AlH2(EtCp) adsorbed on Al-terminated NiAl(100) was studied in detailed balance with unit sticking on r2SCAN+rVV10//rev-vdW-DF2 (remark: the same calculation in rev-vdW-DF2 missed its lab check on binding energies; an adsorbate's ring lies on the surface, and has nearly left its metal), where its lg(k_des/s⁻¹) at T = 200 °C equals -19.9, its lg(k_des/s⁻¹) at T = 300 °C equals -12.8 and its lg(k_des/s⁻¹) at T = 400 °C equals -7.9.

Within detailed balance with unit sticking on r2SCAN+rVV10//rev-vdW-DF2, Al(CH3CH(CH2)CH3)2Cl adsorbed on Al-terminated D0₂₃-ZrAl3(110) (remark: the same calculation in rev-vdW-DF2 missed its lab check on binding energies; some starts fell apart, so it may be short-lived) is found to have a lg(k_des/s⁻¹) at T = 200 °C of 0.7, a lg(k_des/s⁻¹) at T = 300 °C of 3.8 and a lg(k_des/s⁻¹) at T = 400 °C of 6.0.

SiCl3F adsorbed on the Si-terminated HfSi(210) surface (b < c < a) was studied in detailed balance with unit sticking on optB88-vdW//rev-vdW-DF2 (remark: the same calculation in rev-vdW-DF2 missed its lab check on binding energies), where its lg(k_des/s⁻¹) at T = 200 °C equals 9.5, its lg(k_des/s⁻¹) at T = 300 °C equals 10.6 and its lg(k_des/s⁻¹) at T = 400 °C equals 11.4.

H2 adsorbate on Ni2Al3(10-11), Al-terminated was studied in detailed balance with unit sticking on rev-vdW-DF2 (remark: this method missed its lab check on binding energies), where its lg(k_des/s⁻¹) at T = 200 °C equals 11.5, its lg(k_des/s⁻¹) at T = 300 °C equals 11.4 and its lg(k_des/s⁻¹) at T = 400 °C equals 11.3.